Calculated properties

Ga4InP3As2 (space group No. 160) by MACE-MPA-0 (machine-learned potential) → atomic volume 23.1 A^3/atom
ordered InSe0.75S0.25 (space group No. 156), neutral Se-on-In antisite defect (Se_In) (site 3 of 4), relative to the pure elements, supercell of 32 atoms by PBE+D3(BJ) → ΔEf 2.25 eV
manganese iron boride (MnFeB8) (space group No. 10), (110) slab, 5.0 Å thick layer by DFT (PBE) → total magnetic moment per atom 0.06 μB/atom
Hf2TiVO8 (space group P1), neutral V-on-Hf antisite (site 2 of 2), 36-atom cell by DFT (r2SCAN) → average outward breathing displacement of the defect's nearest neighbours -0.069 Å, max. displacement of host atoms 0.239 Å
GaIn2AsSb2 (space group No. 44), (010) slab, 5.7 Å thick layer by DFT (PBEsol) → specific surface energy 0.35 J/m2
ordered GaSe0.5S0.5 (space group No. 156), 2D slab, 3L by PBE+D3(BJ) (remark: doubtful) → CBM depth below vacuum 4.07 eV
Cd6SSe5 (space group No. 156), neutral Cd vacancy (V_Cd) (site 5 of 6), calculated in a cell of 36 atoms by PW91 (remark: doubtful: the moment doesn't fit the electron count, so bands are partly filled on this k-mesh) → calculated maximum bandgap in the neighbourhood of the Fermi energy 0.425 eV, calculated gap between the highest occupied and lowest unoccupied levels 0.000 eV
intermetallic PtNiZn2 (space group No. 47), (110) slab, 4.3 Å thick layer by DFT (PBEsol) → calculated electronic band gap 0.00 eV
hafnium zirconium titanium nitride (HfZrTi6N8) (space group No. 10) by r²SCAN+rVV10 → calculated electronic band gap 0.00 eV
Ga2In2P3As (space group No. 25), neutral As-on-P antisite defect (As_P) (site 2 of 2), calculated in a cell of 32 atoms by HSE06@PBE → calculated maximum bandgap in the neighbourhood of the Fermi energy 1.300 eV, calculated gap between the highest occupied and lowest unoccupied levels 1.300 eV
tungsten chromium molybdenum nitride (W3Cr2MoN6) (space group No. 146) by optB86b-vdW (remark: doubtful: it includes the strain energy of another functional's geometry) → WMoN2–WCrN2 mixing energy (R3 endmembers as reference) 12.05 meV atom⁻¹
AlIn2PAs2 (space group No. 156) by MACE-MPA-0 (machine-learned potential) → polycrystalline shear modulus in the Voigt-Reuss-Hill approximation 25.80 GPa, VRH Young's modulus 67.98 GPa, C11 105.6 GPa, C12 44.38 GPa, C13 35.80 GPa, C33 115.9 GPa
intermetallic PtSn4 (space group No. 68), (001) slab, 6.4 Å thick layer by PET-OMat-S (machine-learned potential) → specific surface energy 0.54 J/m2
Zn5S3SeTe (space group No. 44), (100) slab, 3.9 Å thick layer by hybrid DFT (HSE06) → calculated Eg (direct) 2.775 eV
Zr4MoC5 (space group R-3m), neutral C vacancy (site 3 of 3), 30-atom cell by DFT (r2SCAN) → average DOS within approximately ±0.4 eV of the Fermi level 0.221 states/eV per atom
Pb5S4Te (space group I4/m), (110) surface, 6.7 Å film by HSE06@PBE → E_vac − E_VBM 4.48 eV